Within r2SCAN, Se substituting for O (6-fold site) in Li7TaO6 in R3 (1 in 24) is found to have an energy of substitution of 4.33 eV. Within PBEsol, the point defect Al_Ge (site 1 of 6) in tetragonal SnGe₁₁ in #115 (1 in 44) is found to have an energy of substitution of 0.19 eV. The point defect Nb_V in A15 V₃Co (1 in 24) was studied in SevenNet-0 (machine-learned potential), where its energy of substitution equals 0.60 eV. The point defect Ag_Cu in 3R-copper aluminum dioxide (1 in 16) was studied in AM05 (remark: doubtful: it includes the strain energy of another functional's geometry), where its energy of substitution equals 0.54 eV. Within optB88-vdW, a substitutional Bi impurity at the Ir site in CuAu-type IrNb (1-in-16 replacement) (remark: doubtful: it includes the strain energy of another functional's geometry) is found to have an energy of substitution of 2.28 eV. Within vdW-DF-cx, the point defect Co_Ir (5-fold site) in orthorhombic LaIr₂SnGe in #67 (1 in 12) (remark: doubtful: it includes the strain energy of another functional's geometry) is found to have an energy of substitution of 0.41 eV. Ti substituting for Ta in TaNb5As2P4 in P1 (1 in 4) was studied in PET-MAD-S 1.6 (machine-learned potential), where its energy of substitution equals -0.61 eV. The point defect Al_In (site 4 of 6) in monoclinic ordered InP₀.₅Sb₀.₅ in #6 (1 in 12) was studied in PBEsol, where its energy of substitution equals -0.40 eV. Within HSE06, Mg substituting for Ca (site 1 of 2) in NaCa2AgBr6 in R3 (1 in 6) (remark: doubtful: it includes the strain energy of another functional's geometry) is found to have an energy of substitution of 1.95 eV. The point defect P_Sb (site 1 of 5) in trigonal InGa₅AsSb₅ in #156 (1 in 20) was studied in BEEF-vdW (remark: doubtful: it includes the strain energy of another functional's geometry), where its energy of substitution equals -0.10 eV. The point defect Fe_Ru in trigonal RuAgF₆ in #163 (1 in 6) was studied in r2SCAN+rVV10, where its energy of substitution equals -0.57 eV. Within optPBE-vdW, the point defect Zn_Al in orthorhombic HfRhAl in #62 (1 in 8) (remark: doubtful: it includes the strain energy of another functional's geometry) is found to have an energy of substitution of 0.69 eV. Within optPBE-vdW, O substituting for N in CaCo2Si2N in I4/mmm (1 in 5) (remark: doubtful: it includes the strain energy of another functional's geometry) is found to have an energy of substitution of -2.25 eV. The point defect Te_As (site 2 of 4) in monoclinic In₆NPAs₄ in #6 (1 in 8) was studied in PBEsol, where its energy of substitution equals 0.04 eV. The point defect Cs_Rb in monoclinic RbKAuSb in #11 (1 in 8) was studied in r2SCAN+D3(BJ), where its energy of substitution equals -0.03 eV. Within HSE06, Pd substituting for Pt in BaPt2Zn4 in P42/mnm (1 in 8) is found to have an energy of substitution of 0.26 eV. The point defect Sn_As in tetragonal Ca₂ZnNAs in #123 (1 in 6) was studied in HSE06, where its energy of substitution equals 1.75 eV. The point defect Pt_Pd (site 1 of 3) in monoclinic Ca₃La₃Pd₄ in #5 (1 in 12) was studied in PBEsol, where its energy of substitution equals -0.65 eV. S substituting for O (next to 1 Nb) in Li2TaNbO6 in Pmm2 (1 in 18) was studied in r2SCAN, where its energy of substitution equals 3.24 eV. The point defect Sb_Se (site 1 of 2) in monoclinic Li₂BaSiSSe₃ in #8 (1 in 12) was studied in HSE06, where its energy of substitution equals 3.01 eV. Within PBEsol, the point defect P_S in monoclinic ordered CuAlS₀.₅Te₁.₅ in #5 (1 in 4) is found to have an energy of substitution of 1.28 eV. Within r2SCAN, the point defect Hf_Ta in monoclinic Ca₂Ta₂O₇ (calcium pyrotantalate) in #12 (1 in 6) is found to have an energy of substitution of 1.96 eV. Within PBEsol, the point defect Cl_Se (site 2 of 3) in orthorhombic Pb₃SnSSe₃ in #25 (1 in 12) (remark: doubtful) is found to have an energy of substitution of -0.45 eV. Within vdW-DF3-opt1, the point defect Pb_In in orthorhombic ordered In₀.₂₅Al₀.₇₅P₀.₂₅As₀.₇₅ in #25 (1 in 4) (remark: doubtful: it includes the strain energy of another functional's geometry) is found to have an energy of substitution of 1.44 eV.